Computed values

Task: estimate the r2SCAN result for Co3In2O8(111) surface (space group C2/m, monoclinic).
Answer: specific surface energy 1.32 J/m2

Task: estimate the r2SCAN result for the (001) surface of Co5Ga (space group C2/m).
Answer: specific surface energy 2.13 J/m2

Task: estimate the PBEsol result for Y8As4S3(010) surface (space group C2/m, monoclinic).
Answer: specific surface energy 0.74 J/m2

Task: estimate the r2SCAN result for the (010) surface of Cu3PSe2S2 (space group Pmn21).
Answer: specific surface energy 0.30 J/m2

Task: estimate the PBEsol result for TlCu4Se3(001) surface (space group P4/mmm, tetragonal).
Answer: specific surface energy 0.20 J/m2

Q: What does r2SCAN give for the (112) surface of ZrNiAs (space group Pnma) (no spin)?
A: The specific surface energy is 1.57 J/m2.

Task: estimate the r2SCAN result for the (101) surface of Sr3CaTi4O12 (space group C2).
Answer: specific surface energy 1.24 J/m2

Q: What does r2SCAN give for ErMo2Al4(321) surface (space group I4/mmm, tetragonal)?
A: The specific surface energy is 2.00 J/m2.

Q: What does r2SCAN give for Sc2Pt3Si5(021) surface (space group Ibam, orthorhombic)?
A: The specific surface energy is 1.31 J/m2.

Q: What does r2SCAN give for the (114) surface of Y2ZrCo2 (space group Immm)?
A: The specific surface energy is 1.30 J/m2.

Q: What does r2SCAN give for the (001) surface of GdHfRh2 (space group P4/mmm)?
A: The specific surface energy is 1.34 J/m2.

Q: What does r²SCAN+rVV10 give for HfSiP(001) surface (space group P4/nmm, tetragonal)?
A: The specific surface energy is 1.18 J/m2.